With PET-MAD-S 1.6 (machine-learned potential), we obtain for Sc4Ru [I4/m, No. 87] a Hill shear modulus of 26.39 GPa, an aggregate Young's modulus Y (VRH) of 69.70 GPa, a C11 of 91.53 GPa, a C12 of 48.56 GPa, a C13 of 37.25 GPa and a C33 of 165.5 GPa.
With MACE-MPA-0 (machine-learned potential), we obtain for Sc4Fe3Ru [Im-3m, No. 229] a Hill shear modulus of 43.22 GPa, an aggregate Young's modulus Y (VRH) of 115.7 GPa, a Γ-point frequency of the computational cell's topmost phonon branch of 207.9 cm⁻¹, an enthalpy of mixing ΔH_mix from the Pm-3m end members ScFe and ScRu of 1.030 meV atom⁻¹, a Poisson's ratio νH in the Hill approximation of 0.338 and a polycrystalline longitudinal sound velocity of 5.506 km/s.
With PET-OMat-S (machine-learned potential), we obtain for In2AlGaB2P6 [P1] a Hill shear modulus of 52.39 GPa, an aggregate Young's modulus Y (VRH) of 130.9 GPa, a Γ-point frequency of the computational cell's topmost phonon branch of 682.1 cm⁻¹, an enthalpy of mixing ΔH_mix from the Cm end members InGaBP3 and InAlBP3 of -0.326 meV atom⁻¹, a Poisson's ratio νH in the Hill approximation of 0.250 and a hardness (Vickers, empirical estimate) of 7.910 GPa.
With PBEsol, we obtain for Hf2Nb3V3S12 [P1, No. 1] a Hill shear modulus of 42.24 GPa, an aggregate Young's modulus Y (VRH) of 103.7 GPa, a Γ-point frequency of the computational cell's topmost phonon branch of 435.2 cm⁻¹, an enthalpy of mixing ΔH_mix from the R-3 end members HfNb3S6 and HfV3S6 of 7.676 meV atom⁻¹, a Poisson's ratio νH in the Hill approximation of 0.228 and a polycrystalline longitudinal sound velocity of 4.880 km/s.
With PET-OMat-S (machine-learned potential), we obtain for SrAg2GeSi [I4mm, No. 107] a Hill shear modulus of 35.23 GPa, an aggregate Young's modulus Y (VRH) of 89.05 GPa, a C11 of 110.2 GPa, a C12 of 25.80 GPa, a C13 of 47.17 GPa and a C33 of 107.2 GPa.
Calculations on Pb2CdS2Se [Cm, No. 8] with PBEsol yield a Hill shear modulus of 19.80 GPa, an aggregate Young's modulus Y (VRH) of 51.01 GPa, a Poisson's ratio νH in the Hill approximation of 0.288, a polycrystalline longitudinal sound velocity of 3.032 km/s and a transverse sound velocity vt of the polycrystalline aggregate of 1.654 km/s.
Calculations on Cd2Sc3InO8 [R-3m, No. 166] with PBEsol yield a Hill shear modulus of 51.75 GPa, an aggregate Young's modulus Y (VRH) of 139.2 GPa, a Γ-point frequency of the computational cell's topmost phonon branch of 612.1 cm⁻¹, an enthalpy of mixing ΔH_mix from the Fd-3m end members CdIn2O4 and CdSc2O4 of 19.76 meV atom⁻¹, a Poisson's ratio νH in the Hill approximation of 0.345 and a polycrystalline longitudinal sound velocity of 6.326 km/s.
With PET-OMat-S (machine-learned potential), we obtain for SrCa5S2Se4 [C2/m] a Hill shear modulus of 32.76 GPa, an aggregate Young's modulus Y (VRH) of 80.19 GPa, a Γ-point frequency of the computational cell's topmost phonon branch of 239.8 cm⁻¹, an enthalpy of mixing ΔH_mix from the Immm end members Sr3SSe2 and Ca3SSe2 of 7.876 meV atom⁻¹, a Poisson's ratio νH in the Hill approximation of 0.224 and a polycrystalline longitudinal sound velocity of 5.110 km/s.
With HSE06, we obtain for Y3LiAl2 [P4/mmm, No. 123] a Hill shear modulus of 35.85 GPa, an aggregate Young's modulus Y (VRH) of 86.24 GPa, a C11 of 80.84 GPa, a C12 of 31.70 GPa, a C13 of 35.93 GPa and a C33 of 67.40 GPa.
Calculations on alpha-CdSO4 [Pmn21, No. 31] with PET-OMAD-S (machine-learned potential) yield a Hill shear modulus of 25.81 GPa, an aggregate Young's modulus Y (VRH) of 67.62 GPa, a Poisson's ratio νH in the Hill approximation of 0.310, a polycrystalline longitudinal sound velocity of 4.473 km/s, a transverse sound velocity vt of the polycrystalline aggregate of 2.348 km/s and a θD from elastic constants of 338.5 K.
With PET-OMat-S (machine-learned potential), we obtain for Ti4RuPd [P4/mmm, No. 123] a Hill shear modulus of 64.68 GPa, an aggregate Young's modulus Y (VRH) of 169.1 GPa, a C11 of 242.7 GPa, a C12 of 103.6 GPa, a C13 of 110.1 GPa and a C33 of 188.9 GPa.
Calculations on GaAl2P2N [Imm2, No. 44] with PET-OMAD-S+D3(BJ) (machine-learned potential) yield a Hill shear modulus of 52.45 GPa, an aggregate Young's modulus Y (VRH) of 135.8 GPa, a Poisson's ratio νH in the Hill approximation of 0.295, a hardness (Vickers, empirical estimate) of 7.919 GPa, a polycrystalline longitudinal sound velocity of 7.300 km/s and a transverse sound velocity vt of the polycrystalline aggregate of 3.936 km/s.